Computed values

According to r2SCAN + SOC + Boltzmann transport with a constant mean free path, Au3Zn (R2) (r2SCAN-optimized geometry, lattice parameters a > b > c) (remark: the same calculation in r2SCAN missed its lab check) has an ordinary weak-field Hall coefficient at 295 K (negative if electron-like) (field along a) of 1.13 ×10⁻¹⁰ m³/C, an ordinary weak-field Hall coefficient at 295 K (negative if electron-like) (field along b) of 5.88 ×10⁻¹⁰ m³/C, an ordinary weak-field Hall coefficient at 295 K (negative if electron-like) (field along c) of 6.90 ×10⁻¹⁰ m³/C and an ordinary weak-field Hall coefficient at 295 K (negative if electron-like) (averaged over directions) of 4.64 ×10⁻¹⁰ m³/C.
At the r2SCAN + SOC + Boltzmann transport with a constant relaxation time level, CaIrSi3 (I4mm) (r2SCAN structure) (remark: the same calculation in r2SCAN missed its lab check on Hall coefficients for a constant mean free path) shows an ordinary weak-field Hall coefficient at 295 K (negative if electron-like) (field along a) of 3.08 ×10⁻¹⁰ m³/C, an ordinary weak-field Hall coefficient at 295 K (negative if electron-like) (field along c) of -1.15 ×10⁻¹⁰ m³/C and an ordinary weak-field Hall coefficient at 295 K (negative if electron-like) (averaged over directions) of 1.67 ×10⁻¹⁰ m³/C.
At the PBEsol + Boltzmann transport with a constant relaxation time level, Sr2Pd2Al (Fdd2) (r2SCAN structure, axes c < a < b) (remark: the same calculation in r2SCAN missed its lab check on Hall coefficients for a constant mean free path; the mean Hall coefficient's sign depends on the scattering that is assumed) shows an ordinary weak-field Hall coefficient at 295 K (negative if electron-like) (field along a) of -6.76 ×10⁻¹⁰ m³/C, an ordinary weak-field Hall coefficient at 295 K (negative if electron-like) (field along b) of -2.51 ×10⁻¹⁰ m³/C, an ordinary weak-field Hall coefficient at 295 K (negative if electron-like) (field along c) of -12.2 ×10⁻¹⁰ m³/C and an ordinary weak-field Hall coefficient at 295 K (negative if electron-like) (averaged over directions) of -7.15 ×10⁻¹⁰ m³/C.
At the HSE06 + Boltzmann transport with a constant mean free path level, MgIn3 (Pm-3m) (r2SCAN structure) (remark: the same calculation in r2SCAN missed its lab check; the mean Hall coefficient's sign depends on the scattering that is assumed) shows an ordinary weak-field Hall coefficient at 295 K (negative if electron-like) of 0.354 ×10⁻¹⁰ m³/C.
According to r2SCAN + Boltzmann transport with a constant mean free path, RbGa7 (No. 166) (at the r2SCAN equilibrium geometry) (remark: this method missed its lab check; a component's sign depends on the scattering that is assumed; so anisotropic that a polycrystal's value can lie far from the mean) has an ordinary weak-field Hall coefficient at 295 K (negative if electron-like) (field along a) of -73.6 ×10⁻¹⁰ m³/C, an ordinary weak-field Hall coefficient at 295 K (negative if electron-like) (field along c) of -17.3 ×10⁻¹⁰ m³/C and an ordinary weak-field Hall coefficient at 295 K (negative if electron-like) (averaged over directions) of -54.8 ×10⁻¹⁰ m³/C.
At the r2SCAN + SOC + Boltzmann transport with a constant mean free path level, CaIr3Si7 (R-3c) (r2SCAN structure) (remark: the same calculation in r2SCAN missed its lab check) shows an ordinary weak-field Hall coefficient at 295 K (negative if electron-like) (field along a) of 2.79 ×10⁻¹⁰ m³/C, an ordinary weak-field Hall coefficient at 295 K (negative if electron-like) (field along c) of 6.73 ×10⁻¹⁰ m³/C and an ordinary weak-field Hall coefficient at 295 K (negative if electron-like) (averaged over directions) of 4.10 ×10⁻¹⁰ m³/C.
At the r2SCAN + Boltzmann transport with a constant relaxation time level, PtGa (P213) (r2SCAN structure) (remark: this method missed its lab check on Hall coefficients for a constant mean free path) shows an ordinary weak-field Hall coefficient at 295 K (negative if electron-like) of 7.50 ×10⁻¹⁰ m³/C.
According to LAK + Boltzmann transport with a constant mean free path, Y5Pt3 (No. 193) (at the r2SCAN equilibrium geometry) (remark: the same calculation in r2SCAN missed its lab check; the mean Hall coefficient's sign depends on the scattering that is assumed; so anisotropic that a polycrystal's value can lie far from the mean) has an ordinary weak-field Hall coefficient at 295 K (negative if electron-like) (field along a) of -0.639 ×10⁻¹⁰ m³/C, an ordinary weak-field Hall coefficient at 295 K (negative if electron-like) (field along c) of 3.02 ×10⁻¹⁰ m³/C and an ordinary weak-field Hall coefficient at 295 K (negative if electron-like) (averaged over directions) of 0.580 ×10⁻¹⁰ m³/C.
At the PBEsol + Boltzmann transport with a constant relaxation time level, LiMg2Ga (No. 225) (at the r2SCAN equilibrium geometry) (remark: the same calculation in r2SCAN missed its lab check on Hall coefficients for a constant mean free path) shows an ordinary weak-field Hall coefficient at 295 K (negative if electron-like) of 4.16 ×10⁻¹⁰ m³/C.
According to r2SCAN + SOC + Boltzmann transport with a constant mean free path, HfOsSi (Ima2) (r2SCAN structure, axes c < a < b) (remark: the same calculation in r2SCAN missed its lab check; so anisotropic that a polycrystal's value can lie far from the mean) has an ordinary weak-field Hall coefficient at 295 K (negative if electron-like) (field along a) of 9.44 ×10⁻¹⁰ m³/C, an ordinary weak-field Hall coefficient at 295 K (negative if electron-like) (field along b) of 4.39 ×10⁻¹⁰ m³/C, an ordinary weak-field Hall coefficient at 295 K (negative if electron-like) (field along c) of -5.95 ×10⁻¹⁰ m³/C and an ordinary weak-field Hall coefficient at 295 K (negative if electron-like) (averaged over directions) of 2.62 ×10⁻¹⁰ m³/C.
At the PBEsol + Boltzmann transport with a constant mean free path level, LaNi9Si2 (No. 141) (at the r2SCAN equilibrium geometry) (remark: the same calculation in r2SCAN missed its lab check; so anisotropic that a polycrystal's value can lie far from the mean) shows an ordinary weak-field Hall coefficient at 295 K (negative if electron-like) (field along a) of 0.874 ×10⁻¹⁰ m³/C, an ordinary weak-field Hall coefficient at 295 K (negative if electron-like) (field along c) of -2.76 ×10⁻¹⁰ m³/C and an ordinary weak-field Hall coefficient at 295 K (negative if electron-like) (averaged over directions) of -0.337 ×10⁻¹⁰ m³/C.
According to LAK + Boltzmann transport with a constant relaxation time, YNi4P2 (No. 136) (at the r2SCAN equilibrium geometry) (remark: the same calculation in r2SCAN missed its lab check on Hall coefficients for a constant mean free path) has an ordinary weak-field Hall coefficient at 295 K (negative if electron-like) (field along a) of 2.81 ×10⁻¹⁰ m³/C, an ordinary weak-field Hall coefficient at 295 K (negative if electron-like) (field along c) of 8.68 ×10⁻¹⁰ m³/C and an ordinary weak-field Hall coefficient at 295 K (negative if electron-like) (averaged over directions) of 4.76 ×10⁻¹⁰ m³/C.
At the r2SCAN + Boltzmann transport with a constant relaxation time level, YCBr (No. 12) (r²SCAN meta-GGA geometry, axes labelled c, a, b from longest to shortest) (remark: this method missed its lab check on Hall coefficients for a constant mean free path; without dispersion, so weakly bound layers or chains may lie too far apart; so anisotropic that a polycrystal's value can lie far from the mean; numerically unsure, as it hardly conducts in one direction) shows an ordinary weak-field Hall coefficient at 295 K (negative if electron-like) (averaged over directions) of -1.87 ×10⁻¹⁰ m³/C.
At the r2SCAN + SOC + Boltzmann transport with a constant mean free path level, Ca2SnGe2 (No. 127) (at the r2SCAN equilibrium geometry) (remark: the same calculation in r2SCAN missed its lab check) shows an ordinary weak-field Hall coefficient at 295 K (negative if electron-like) (field along a) of -0.740 ×10⁻¹⁰ m³/C, an ordinary weak-field Hall coefficient at 295 K (negative if electron-like) (field along c) of 7.26 ×10⁻¹⁰ m³/C and an ordinary weak-field Hall coefficient at 295 K (negative if electron-like) (averaged over directions) of 1.93 ×10⁻¹⁰ m³/C.
According to PBEsol + Boltzmann transport with a constant relaxation time, ZrCd (No. 129) (at the r2SCAN equilibrium geometry) (remark: the same calculation in r2SCAN missed its lab check on Hall coefficients for a constant mean free path; a component's sign depends on the scattering that is assumed) has an ordinary weak-field Hall coefficient at 295 K (negative if electron-like) (field along a) of 5.61 ×10⁻¹⁰ m³/C, an ordinary weak-field Hall coefficient at 295 K (negative if electron-like) (field along c) of 0.500 ×10⁻¹⁰ m³/C and an ordinary weak-field Hall coefficient at 295 K (negative if electron-like) (averaged over directions) of 3.90 ×10⁻¹⁰ m³/C.
At the PBEsol + Boltzmann transport with a constant mean free path level, HfPtGa (P-62c) (r2SCAN structure) (remark: the same calculation in r2SCAN missed its lab check; a component's sign depends on the scattering that is assumed; so anisotropic that a polycrystal's value can lie far from the mean) shows an ordinary weak-field Hall coefficient at 295 K (negative if electron-like) (field along a) of -3.78 ×10⁻¹⁰ m³/C, an ordinary weak-field Hall coefficient at 295 K (negative if electron-like) (field along c) of -1.46 ×10⁻¹⁰ m³/C and an ordinary weak-field Hall coefficient at 295 K (negative if electron-like) (averaged over directions) of -3.00 ×10⁻¹⁰ m³/C.
According to PBEsol + Boltzmann transport with a constant relaxation time, HfNi2Si2 (I4/mmm) (r2SCAN structure) (remark: the same calculation in r2SCAN missed its lab check on Hall coefficients for a constant mean free path) has an ordinary weak-field Hall coefficient at 295 K (negative if electron-like) (field along a) of 1.31 ×10⁻¹⁰ m³/C, an ordinary weak-field Hall coefficient at 295 K (negative if electron-like) (field along c) of 0.315 ×10⁻¹⁰ m³/C and an ordinary weak-field Hall coefficient at 295 K (negative if electron-like) (averaged over directions) of 0.979 ×10⁻¹⁰ m³/C.
At the HSE06 + Boltzmann transport with a constant relaxation time level, Lu2Au2In (No. 127) (at the r2SCAN equilibrium geometry) (remark: the same calculation in r2SCAN missed its lab check on Hall coefficients for a constant mean free path; so anisotropic that a polycrystal's value can lie far from the mean) shows an ordinary weak-field Hall coefficient at 295 K (negative if electron-like) (field along a) of 1.03 ×10⁻¹⁰ m³/C, an ordinary weak-field Hall coefficient at 295 K (negative if electron-like) (field along c) of -1.91 ×10⁻¹⁰ m³/C and an ordinary weak-field Hall coefficient at 295 K (negative if electron-like) (averaged over directions) of 0.052 ×10⁻¹⁰ m³/C.
At the PBEsol + Boltzmann transport with a constant relaxation time level, orthorhombic PdGe (r²SCAN meta-GGA geometry, axes labelled c, a, b from longest to shortest) (remark: the same calculation in r2SCAN missed its lab check on Hall coefficients for a constant mean free path; a component's sign depends on the scattering that is assumed) shows an ordinary weak-field Hall coefficient at 295 K (negative if electron-like) (field along a) of -0.417 ×10⁻¹⁰ m³/C, an ordinary weak-field Hall coefficient at 295 K (negative if electron-like) (field along b) of -2.38 ×10⁻¹⁰ m³/C, an ordinary weak-field Hall coefficient at 295 K (negative if electron-like) (field along c) of 0.524 ×10⁻¹⁰ m³/C and an ordinary weak-field Hall coefficient at 295 K (negative if electron-like) (averaged over directions) of -0.756 ×10⁻¹⁰ m³/C.
According to r2SCAN + Boltzmann transport with a constant mean free path, RhGa3 (No. 63) (r²SCAN geometry, a < c < b setting) (remark: this method missed its lab check) has an ordinary weak-field Hall coefficient at 295 K (negative if electron-like) (field along a) of 4.07 ×10⁻¹⁰ m³/C, an ordinary weak-field Hall coefficient at 295 K (negative if electron-like) (field along b) of 1.44 ×10⁻¹⁰ m³/C, an ordinary weak-field Hall coefficient at 295 K (negative if electron-like) (field along c) of 1.37 ×10⁻¹⁰ m³/C and an ordinary weak-field Hall coefficient at 295 K (negative if electron-like) (averaged over directions) of 2.29 ×10⁻¹⁰ m³/C.
At the PBEsol + Boltzmann transport with a constant relaxation time level, In3S4 (No. 227) (at the r2SCAN equilibrium geometry) (remark: the same calculation in r2SCAN missed its lab check on Hall coefficients for a constant mean free path) shows an ordinary weak-field Hall coefficient at 295 K (negative if electron-like) of -7.92 ×10⁻¹⁰ m³/C.
At the LAK + Boltzmann transport with a constant relaxation time level, TiP-type HfP (P63/mmc) (r2SCAN structure) (remark: the same calculation in r2SCAN missed its lab check on Hall coefficients for a constant mean free path) shows an ordinary weak-field Hall coefficient at 295 K (negative if electron-like) (field along a) of -17.9 ×10⁻¹⁰ m³/C, an ordinary weak-field Hall coefficient at 295 K (negative if electron-like) (field along c) of -5.92 ×10⁻¹⁰ m³/C and an ordinary weak-field Hall coefficient at 295 K (negative if electron-like) (averaged over directions) of -13.9 ×10⁻¹⁰ m³/C.
According to PBEsol + Boltzmann transport with a constant mean free path, Y2Au2Sn (No. 136) (at the r2SCAN equilibrium geometry) (remark: the same calculation in r2SCAN missed its lab check; so anisotropic that a polycrystal's value can lie far from the mean) has an ordinary weak-field Hall coefficient at 295 K (negative if electron-like) (field along a) of -3.35 ×10⁻¹⁰ m³/C, an ordinary weak-field Hall coefficient at 295 K (negative if electron-like) (field along c) of 1.50 ×10⁻¹⁰ m³/C and an ordinary weak-field Hall coefficient at 295 K (negative if electron-like) (averaged over directions) of -1.74 ×10⁻¹⁰ m³/C.
According to r2SCAN + Boltzmann transport with a constant mean free path, CaPdSn (No. 62) (r²SCAN meta-GGA geometry, axes labelled c, a, b from longest to shortest) (remark: this method missed its lab check) has an ordinary weak-field Hall coefficient at 295 K (negative if electron-like) (field along a) of 1.51 ×10⁻¹⁰ m³/C, an ordinary weak-field Hall coefficient at 295 K (negative if electron-like) (field along b) of -4.01 ×10⁻¹⁰ m³/C, an ordinary weak-field Hall coefficient at 295 K (negative if electron-like) (field along c) of -4.44 ×10⁻¹⁰ m³/C and an ordinary weak-field Hall coefficient at 295 K (negative if electron-like) (averaged over directions) of -2.31 ×10⁻¹⁰ m³/C.